First-principles data

Compound, Space group, Method, Remark, Result
Mn6Ge2P, P-62m, r2SCAN, "metallic, and in good metals electrons carry most of the heat", bulk modulus divided by modulus of rigidity 1.77; speed of sound (longitudinal) 6.05 km s⁻¹; transverse sound velocity 3.44 km s⁻¹; average elastic wave velocity v_m 3.82 km s⁻¹; θ_Debye 479 K; minimum lattice thermal conductivity κ_min 1.3 W m⁻¹ K⁻¹
Cu3Se2Cl2, P2/m, HSE06, -, largest sphere-integrated Cu moment magnitude 0.15 Bohr magnetons
Sr2CaCu9, R-3m, r2SCAN, -, PDOS(E_F) of strontium 4d orbitals per eV per atom of Sr 0.90; PDOS(E_F) of calcium 3d orbitals per eV per atom of Ca 0.39; PDOS(E_F) of copper 3d orbitals per eV per atom of Cu 0.11
IrPdZnAl, P4mm, r2SCAN, -, PDOS(E_F) of iridium 5d orbitals per eV per atom of Ir 0.19; PDOS(E_F) of palladium 4d orbitals per eV per atom of Pd 0.17; PDOS(E_F) of zinc 3d orbitals per eV per atom of Zn 0.008; PDOS(E_F) of aluminum 3p orbitals per eV per atom of Al 0.19
Tl3In3USe8, R-3m, r2SCAN+rVV10, -, absolute local spin moment on U including SOC 1.83 Bohr magnetons
La3SbI3, I4_132, r2SCAN+rVV10, -, DOS at the Fermi level (SOC included) 0.58 per eV per atom
La2MgRh4P3, P-4m2, r2SCAN, -, lightness (L*) 72; a* 1; b* (CIELAB color) -3; CIELAB chroma C* 3
AgSeO3, P-1, r2SCAN+rVV10, -, effective mass of electrons at an angle of 10° to [01−1] 1.4 mₑ; effective mass of electrons at an angle of 25° to [011] 3.3 mₑ; electron effective mass along a direction 21° from [100] 34 mₑ
K3AlTe3, P2_1/c, r2SCAN+rVV10, -, electron density-of-states effective mass 1.0 mₑ; N_c at room temperature 2.7e+19 cm^-3; ΔE to next CB 0.22 eV; effective hole mass 1.9 mₑ; DOS effective mass m*_DOS (holes) 3.0 mₑ; hole effective density of states (Nv) at room temperature 1.3e+20 cm^-3
Ca2Au3Al4Si2, Cmmm, r2SCAN, -, R(450 nm) 38 %; R(550 nm) 37 %; R(633 nm) 52 %; R(650 nm) 53 %
h-LiMnBO3, -, r2SCAN+U shifted to the HSE06 gap, -, long-wavelength refractive index 1.71; optical dielectric constant 2.93; refractive index at 589 nm 1.73; birefringence in the long-wavelength limit 0.038; optical anisotropy Δn (589 nm) 0.040; Abbe no. 50
AgCd3PS6, Cc, r2SCAN + spin-orbit coupling, -, r2SCAN band gap with spin-orbit coupling 1.89 eV
MgPd3Ag2, Cmmm, r2SCAN, -, volume per atom 15.9 Å³/atom
Ni6Ir2Si, C2/m, r2SCAN, -, local magnetic moment on Ir 0.30 Bohr magnetons
Cs3CaNp3S8, R-3m, r2SCAN+rVV10, -, avg. Bader charge (Cs) 0.81 e; avg. Bader charge (Ca) 1.51 e; avg. Bader charge (Np) 2.01 e; avg. Bader charge (S) -1.24 e
LiSr3Be3(BO3)3F4, R3m, r2SCAN, -, modulus of rigidity (G) 33.7 GPa; Young's modulus (Y) 87.6 GPa; negative ratio of transverse to axial strain 0.30; ρ 3.48 g/cc; hydrostatic bulk modulus 70.9 GPa; universal elastic anisotropy index 0.73
Cs3RbTl2F9, P-3m1, r2SCAN, -, first-neighbor distance r(Tl–F) 2.20 Å; first-neighbor distance r(Rb–F) 2.63 Å; first-neighbor distance r(Cs–F) 3.30 Å
FeV6Sb3O24, R3, r2SCAN+U, -, electron density-of-states effective mass 1.4 mₑ; N_c at room temperature 4.3e+19 cm^-3; energy separation to the next conduction band of the same spin 0.14 eV; separation between the spin-up and spin-down conduction band minima 0.35 eV; effective hole mass 11 mₑ; DOS effective mass m*_DOS (holes) 13 mₑ
RbPdRhF6, Imma, r2SCAN, -, volume per atom 16.4 Å³/atom
C13H12CuN2O8, P-1, HSE06, -, largest sphere-integrated Cu moment magnitude 0.73 Bohr magnetons
C14H14N4O6, P-1, r2SCAN+rVV10, -, electron density-of-states effective mass 4.6 mₑ; N_c at room temperature 2.5e+20 cm^-3; ΔE to next CB 0.10 eV; DOS effective mass m*_DOS (holes) 20 mₑ; hole effective density of states (Nv) at room temperature 2.2e+21 cm^-3; VB1–VB2 splitting 0.38 eV
Ca3Ag2Zn2P4, P-3m1, HSE06, -, theoretical VBM–CBM gap 0.09 eV
LiMn2F6, C2, r2SCAN+U, -, average volume of lithium atoms by Bader partitioning 3.5 Å^3; average volume of manganese atoms by Bader partitioning 8.9 Å^3; average volume of fluorine atoms by Bader partitioning 14.5 Å^3
Sc5Co4Pt, P4/mmm, r2SCAN, -, σ_abs/V for a small spherical nanoparticle in water at λ = 400–700 nm 13 μm²/μm³; σ_abs/V for a small spherical nanoparticle in water at λ = 700–1350 nm 7.8 μm²/μm³
PbCo2(HPO3)3, Cm, r2SCAN+U, -, B_0 79 GPa
LaYRu4P4, P4/mmm, r2SCAN, -, 5d-projected electron count per La site in the occupied bands 2.1; occupied La 5d band centre relative to E_F -2.94 eV; 4f-projected electron count per La site in the occupied bands 0.2; occupied La 4f band centre relative to E_F -1.78 eV; 4d-projected electron count per Y site in the occupied bands 2.1; occupied Y 4d band centre relative to E_F -3.35 eV
Ca2LaCu2Al7, R-3m, r2SCAN, -, avg. Bader charge (Ca) 1.26 e; avg. Bader charge (La) 1.39 e; avg. Bader charge (Cu) -1.57 e; avg. Bader charge (Al) -0.11 e
Rb2Mo(O2)4, P21/c, r2SCAN, -, volume per atom 16.1 Å³/atom
Ca2MoO4, Pbca, r2SCAN+U, -, electric field gradient V_zz at Ca 2.21 ×10²¹ V/m²; EFG asymmetry (Ca) 0.45; Ca quadrupolar coupling magnitude 2.18 MHz; maximum calcium nuclear quadrupole resonance (NQR) frequency 0.458 MHz; electric field gradient V_zz at Mo 7.41 ×10²¹ V/m²; EFG asymmetry (Mo) 0.95
La6Au2ON, P2_1/c, r2SCAN+rVV10, -, DOS at the Fermi level (SOC included) 0.62 per eV per atom
Ce2Pt4BeSi3, P-4m2, r2SCAN, -, avg. Bader charge (Ce) 1.63 e; avg. Bader charge (Pt) -1.80 e; avg. Bader charge (Be) 1.44 e; avg. Bader charge (Si) 0.83 e
Ta3Al2, P4_132, r2SCAN, -, real part of the dielectric function at 633 nm 4.5; imaginary part of the dielectric function at 633 nm 30